First-principles data

compound; system; method; shortest bond from adsorbate N to surface Ru [Å]; longest C-C bond length within the adsorbate [Å]; C-N bond length within the adsorbate [Å]
(CH3)3CNH2 on ruthenium(0001) with a chd precoverage of 1.9 per nm²; 1.59 nm² cell, chd: 1,3-cyclohexadiene; rev-vdW-DF2; 2.25; 1.54; 1.50